First-principles data

interstitial Cl in amorphous In-Ga-Zn oxide (In:Ga:Zn = 1:4:1), mean over sites by HISS + transition-state theory with r2SCAN prefactors (remark: a learned potential made the glass; not checked against measurements; a lower hop is often missed; one hop doesn't show how mobile it is) → log10(rate/s⁻¹) of the lowest-barrier Cl hop to a new site, q = -1, T = 100 °C -8.7, log10(rate/s⁻¹) of the lowest-barrier Cl hop to a new site, q = -1, T = 250 °C -2.4, log10(rate/s⁻¹) of the lowest-barrier Cl hop to a new site, q = -1, T = 400 °C 1.1
amorphous indium gallium zinc oxide (In:Ga:Zn = 4:1:1 in atomic ratio) with interstitial fluorine, averaged over sites by HISS + transition-state theory with r2SCAN prefactors (remark: a learned potential made the glass; not checked against measurements; a lower hop is often missed; one hop doesn't show how mobile it is) → log10(rate/s⁻¹) of the lowest-barrier F hop to a new site, q = -1, T = 100 °C -1.1, log10(rate/s⁻¹) of the lowest-barrier F hop to a new site, q = -1, T = 250 °C 3.0, log10(rate/s⁻¹) of the lowest-barrier F hop to a new site, q = -1, T = 400 °C 5.2